Computed values

Formula; Space group; System; Theory; Remark; Result
clean Si0.5Ge0.5(001)-(2×1) surface of a layer commensurate with the silicon lattice (−2.0% in-plane strain); -; reaction GeH4(g) → GeH3* + H* (dissociative adsorption) at the two atoms of one dimer (bare Ge and bare Ge), 2.36 nm² cell; r2SCAN+rVV10; one random arrangement of the alloy; "difference in zero-point energy between the transition state and the adsorbed state -0.04 eV; ZPE(TS) − ZPE(separated reactants) -0.02 eV; change in zero-point energy on adsorption, before reaction 0.02 eV; difference in zero-point energy between the product and the separated reactants (product minus reactants) 0.04 eV"
bare platinum(111); -; reaction Ru(PhEt)(Et-chd) → Ru(Et-chd)* + PhEt* (Ru(PhEt)(Et-chd) = (1-ethyl-1,4-cyclohexadiene)(ethylbenzene)ruthenium), 1.07 nm² cell, gas at 10 Pa; transition-state theory on r2SCAN+rVV10; "this method missed its lab check on sticking probabilities; a higher saddle may lie on the way; an upper limit; crowded by its periodic images; its electronic state is in doubt; no saddle was found; the adsorbed molecule has a nearly broken bond"; "base-10 logarithm of the per-site net rate in s⁻¹ at 150 °C, assuming no competing reactions 4.2; base-10 logarithm of the per-site net rate in s⁻¹ at 250 °C, assuming no competing reactions 4.1; base-10 logarithm of the per-site net rate in s⁻¹ at 350 °C, assuming no competing reactions 4.1; base-10 logarithm of the per-site net rate in s⁻¹ at 450 °C, assuming no competing reactions 4.0"
amorphous InGaZnO4 (cooled at 3 K/ps); -; "O atom (bonded to 3 In; 3.20 Å from the defect) at an O vacancy (charge 0; the missing O was bonded to 1 In and 2 Ga; nearest metals Ga at 1.5 Å, Ga at 1.7 Å, In at 2.4 Å, In at 3.2 Å and Ga at 3.6 Å)"; r2SCAN meta-GGA; "such values missed their lab check; a learned potential made the glass"; "¹⁷O quadrupole coupling C_Q (eQV_zz/h) 4.60 MHz; ηQ 0.27"
In-Ga-Zn oxide (amorphous, 1:1:2 metal atomic ratio); -; "O atom (bonded to 2 In and 2 Zn; 2.71 Å from the defect) at interstitial H (charge -1; as H on metal; nearest metals In at 1.8 Å, In at 2.0 Å, In at 2.9 Å, Zn at 3.0 Å and Zn at 3.0 Å)"; HSE06 on r2SCAN geometries; "such values missed their lab check; a learned potential made the glass; usually not the lowest form at this charge; includes a lasting rearrangement of the glass"; ¹⁷O quadrupole coupling C_Q (eQV_zz/h) -3.16 MHz
ordered Hf0.5Zr0.5O2; P-1, no. 2; substitutional lanthanum on the hafnium site (LaHf), an ordered alloy; HSE06 hybrid DFT; "less sure for a partly filled d or f shell; the host's gap may be too narrow; not checked against measurements"; "trap level Et − Ev (+/-) 0.92 eV; trap depth Ec − Et (+/-) 4.53 eV"
reaction BFI(g) + e⁻ → BI(g) + F⁻(g); -; -; ωB97M-V//ωB97X-D3(BJ); not checked against measurements; thermodynamic threshold (T = 0 K) 2.28 eV
Ru(10-11): cyclo[CH2CH2CH2CH2CHCH]* → cyclo[CH2CH2CH2CHCHCH]* + H*; -; -; optB88-vdW//rev-vdW-DF2; not checked against measurements; ΔE of reaction with adsorbates at infinite separation -0.37 eV
gaseous PtCl4; -; name: platinum tetrachloride; r2SCAN-D4//ωB97X-D3(BJ); the singlet is spin-contaminated, so the true gap is probably about twice this; electronic energy of the singlet state with respect to the triplet state 0.08 eV
gaseous InCl(NEtMe); -; name: chloro(ethylmethylamido)indium; r2SCAN-D4//ωB97X-D3(BJ); "not checked against measurements; the ion is at best metastable"; adiabatic IE with rearrangement upon ionization 7.27 eV
PtSbSe; P2_13, no. 198; r2SCAN structure; r2SCAN meta-GGA; -; average carrier speed at the Fermi level 4.82 ×10⁵ m/s
B4 zinc oxide; -; nitrogen–fluorine complex (NO–FO), charge +1, spin 1/2, about Cs symmetry; r2SCAN on HSE06 geometries; -; "total fluorine spin population 0.00 electrons; total nitrogen spin population 0.58 electrons; total oxygen spin population 0.25 electrons; total zinc spin population 0.17 electrons"
S at the Σ9 (221)[1-10] symmetric tilt grain boundary in fcc Rh; -; one solute atom per 0.87 nm²; r2SCAN meta-GGA; this method missed its lab check; lowest segregation energy, referenced to a substitutional site in bulk Rh (negative values favour segregation) -1.64 eV
polar o-phase of ZrO2 (space group Pca2_1) doped with Nb at 12.5% of cation sites and charge-balanced by vacancies on 3.12% of cation sites; -; stress-free, one quasi-random Zr27Nb4O64 cell, uniform polarization reversal through the tetragonal structure; HSE06 on r2SCAN+rVV10 geometries; the tetragonal structure is distorted; calculated bandgap (at the transition state) 4.50 eV
hydroxylated α-cristobalite SiO2(101) (single silanols, 4.9 OH/nm²); -; band of the O-H stretch of hydrogen-bonded OH bonded to Si (one mode per cell) at the reacting site after the step O-H* + Ru(EtCp)(dmpd) → O-Ru(EtCp)* + Hdmpd (dmpd = 2,4-dimethylpentadienyl), 1.6 nm² cell; GGA-PBEsol; "such values missed their lab check in r2SCAN+rVV10; the product may have lower forms"; harmonic normal-mode frequency 3292 cm^-1
polar orthorhombic (Pca21) ZrO2 with Ce on 18.8% of the cation sites; -; stress-free, one quasi-random Zr26Ce6O64 cell; HSE06 on r2SCAN+rVV10 geometries; not checked against measurements; calculated bandgap (counting any defect levels) 3.79 eV
bare α-Al2O3(0001); -; "Si atom (in Cl5Si2; bonded to 2 Cl and Si, and to 3 O of the surface) of reacted Si2Cl6 (split into Cl5Si2 (on Al and O) and Cl (on Al)), coverage 0.73 per nm²"; PBEsol ΔSCF on r2SCAN+rVV10 geometries; "its lab check passed, but had no case like this; other products may be lower"; Si 2p3/2 core ionization energy (relative to the vacuum level of the surface with no adsorbate, calibrated using one experimental peak) 107.67 eV
reaction Ti(N(CH3)2)4* → Ti(CH3NCH2)(N(CH3)2)3* + H* on Al-terminated γ-TiAl(110); -; -; harmonic transition-state theory on optB88-vdW//rev-vdW-DF2; "the same calculation in rev-vdW-DF2 missed its lab check on barriers; DFT didn't follow the whole path"; "log10 of the forward rate constant in s⁻¹ at 200 °C 1.3; log10 of the forward rate constant in s⁻¹ at 300 °C 3.3; log10 of the forward rate constant in s⁻¹ at 400 °C 4.8; log10 of the reverse rate constant in s⁻¹ at 300 °C, per site at unit coverages 1.4; log10 of the reaction probability per gas-surface collision at 300 °C -4.8"
fluorinated (-111) face of monoclinic-phase HfO2 carrying 18.3 fluorine atoms per square nanometer; -; O atom (bonded to C, and to Hf of the surface) of intact adsorbed Mo(CO)6, coverage 0.76 per nm²; PBEsol ΔSCF on r2SCAN+rVV10 geometries; "its lab check passed, but had no case like this; the surface is metastable, as it has a lower form; a bond of the surface opens"; "O 1s core ionization energy (relative to the vacuum level of the surface with no adsorbate, calibrated using one experimental peak) 539.70 eV; O 1s core-level shift with respect to the substrate line 1.87 eV"
amorphous In-Ga-Zn oxide (In:Ga:Zn = 2:1:1); -; "O atom (bonded to 1 In and 2 Ga; 2.73 Å from the defect) at interstitial H (charge +1; as a hydroxyl; nearest metals In at 2.6 Å, Ga at 2.6 Å, In at 2.6 Å, Ga at 2.6 Å and In at 2.9 Å)"; LAK on r2SCAN geometries; "such values missed their lab check; a learned potential made the glass; includes a lasting rearrangement of the glass"; ¹⁷O quadrupole coupling C_Q (eQV_zz/h) 4.85 MHz
missing O atom near the interface of noncrystalline Al2O3 with the β-Ga2O3(-201) surface; -; 5.4 Å into the amorphous Al2O3 from interface 2, at a site bonded to 3 Al; TASK; "one site in one model; not converged with the cell's size; a lower structure may be missing; the same calculation in HSE06 missed its lab check"; effective U for charge state +1 -0.74 eV
initially bare Ge(100), with buckled dimers (p(2×2)), after adsorbing 9.4 F per nm²; -; removal of one surface atom as GeF2(g), 1.28 nm² cell; RPBE//r2SCAN+rVV10; "not checked against measurements; a rebuilt layer, which a real surface needn't reach; an upper bound"; lowest removal energy found among the sites, with any ligands supplied by the surface 0.34 eV
O vacancy near the interface of SiO2-on-Si(001) (structure model 2); -; 0.2 Å into the amorphous SiO2 from interface 1, at a site bonded to 2 Si; r2SCAN meta-GGA; "one site in one model; shallow levels aren't counted"; q for all EF within the Si band gap 0.00 e
N_O in amorphous In-Ga-Zn-O (In:Ga:Zn = 1:1:4); -; at an O site originally bonded to Zn at 1.90 Å, Zn at 1.91 Å, In at 2.07 Å; DD-PBE0; "a learned potential made the glass; not checked against measurements, and a related check on crystals missed; a single hole may be bound too weakly; one site in one model; may include the glass's own relaxation; includes a lasting rearrangement of the glass"; "trap depth Ec − Et (+/0) 1.65 eV; trap level Et − Ev (+/0) 1.67 eV"
monoclinic (P21/c) Hf0.5Zr0.5O2 with Y on 6.25% of the cation sites, compensating vacancies on 1.56% of the O sites and uncompensated vacancies on 3.12% of the O sites; -; stress-free, one quasi-random Hf15Zr15Y2O61 cell; r2SCAN meta-GGA; "not checked against measurements; only r2SCAN+rVV10 found the lowest electronic state"; calculated bandgap (counting any defect levels) 0.82 eV